- α-quartz SiO2(10-10) with 7.6 vicinal silanols per nm², etch step (*O)2Si(OH)2 + H2O(g) → (*O)Si(OH)3 + *OH (H2O breaking the Si-O back bond; once the site has reacted with 1 H2O), 1.31 nm² cell: HSE06-D3(BJ)//r²SCAN+rVV10 computed E_g of the thin slab before reaction, surface states included 7.45 eV, E_HOMO (slab, before reaction, vs. vacuum) -9.45 eV, E_LUMO − E_vac of the slab before reaction -2.00 eV, computed band gap of the thin slab at the transition state, including surface states 7.08 eV, computed band gap of the thin slab with adsorbed products, including surface states 7.41 eV